Si-doped tetragonal Hf0.5Zr0.5O2 (P42/nmc) with 18.8% of the cation sites substituted, zero external stress, random alloy modelled by one Hf13Zr13Si6O64 SQS
functional: r²SCAN+rVV10
remark: the tetragonal cell is distorted, and is tetragonal only on average
crystal density: 7.464 g/cm^3

gas-phase dissociative ionization e⁻ + AlCl(OSiMe3) → Al(OSiMe3)⁺ + Cl + 2 e⁻
functional: r²SCAN-D4//ωB97X-D3(BJ)
remark: not checked against measurements
thermochemical reaction threshold ΔE(0 K): 11.59 eV

CH3CH(CH2)CH3 overlayer on the Al-terminated (110) face of γ-TiAl, simulation cell of 1.37 nm² in the surface plane
functional: rev-vdW-DF2
remark: not checked against measurements; the surface itself rearranges; at best metastable in rev-vdW-DF2
ΔE_f per adsorbate at 5.8 nm^-2 vs. CH4(g) and H2(g), mean: 2.88 eV

gaseous MgH(NH2), name: amidohydridomagnesium
functional: CCSD(T)//ωB97X-D3(BJ)
remark: not checked against measurements; the ion is at best metastable
adiabatic electron affinity: 0.14 eV
anion VDE: 0.65 eV

neutral complex [Cu(C3H5NO2S)(H2O)3] in water, square pyramidal, doublet, ligand bound by 1 amine N and 1 thiol S; ligand, in any protonation state: L-cysteinate
functional: B3LYP-D4/C-PCM with no outer waters
bond distance d(O–H) for the H with the most positive atomic charge: 0.972 angstrom
zero-point energy correction: 427.2 kJ/mol
coordination number of Cu: 5

reaction Al(EtCp)* → Al* + (EtCp)* on Al-terminated RuAl(100)
functional: harmonic transition-state theory on optB88-vdW//rev-vdW-DF2
remark: the same calculation in rev-vdW-DF2 missed its lab check on barriers; DFT didn't follow the whole path
log₁₀ of the forward rate constant k_f (s⁻¹) at 200 °C: 10.3
log₁₀ of the forward rate constant k_f (s⁻¹) at 300 °C: 10.6
log₁₀ of the forward rate constant k_f (s⁻¹) at 400 °C: 10.7
log10 of the reverse reaction rate per site in s⁻¹ at unit coverages and 300 °C: 6.8
log10 of the reactive sticking coefficient at 300 °C: 0.0

clean TiN(100), reaction SiMe3(NEt2) → C7H18NSi* + H* (by C-H scission, with the H going to the surface's N; SiMe3(NEt2) = (diethylamino)trimethylsilane), 1.16 nm² surface unit cell, gas-phase pressure of 10 Pa
functional: transition-state theory on r²SCAN+rVV10
remark: this method missed its lab check on sticking probabilities; with estimated vibrations
log10(A / s⁻¹) for the reaction from the adsorbed state at 250 °C: 12.2
log10(k/s⁻¹) from the adsorbed state at 250 °C: 2.2

MgO in Fm-3m, Nb on Mg's site, in its lowest form at each charge
functional: DFT-HSE06
remark: the supercell may bias an open shell's anisotropy; not checked against measurements
ε(+2/+1) − E_VBM at ΔV/V = -1.5% (hydrostatic): 3.618 eV
ε(+2/+1) − E_VBM at ΔV/V = +1.5% (hydrostatic): 3.661 eV
defect level (+2/+1) above E_v with -2% biaxial strain in the (001) plane, in the energetically preferred orientation: 3.538 eV
defect level (+2/+1) above E_v with +2% biaxial strain in the (001) plane, in the energetically preferred orientation: 3.685 eV
thermodynamic transition level (+2/+1) relative to the valence band maximum, uniaxial stress along [110] giving -1% strain, energetically preferred orientation: 3.592 eV
thermodynamic transition level (+2/+1) relative to the valence band maximum, uniaxial stress along [110] giving +1% strain, energetically preferred orientation: 3.608 eV